Simulation summary

- Fe3Co4 (space group Fmmm): r2SCAN atomic volume 11.3 Å3/atom